{"formula": "Mn₃ReO₆(010) slab", "sg": "P2₁/c, #14", "case": "film 5.2 angstroms in thickness", "xc": "PET-OMat-S (machine-learned potential)", "remark": "not the ground state", "surface formation energy [J m-2]": 0.62}
{"formula": "Ca₃Ag₂(100) slab", "sg": "P4/mbm, #127", "case": "film 8.0 angstroms in thickness", "xc": "vdW-DF-cx", "remark": "doubtful: it includes the strain energy of another functional's geometry", "surface formation energy [J m-2]": 0.79}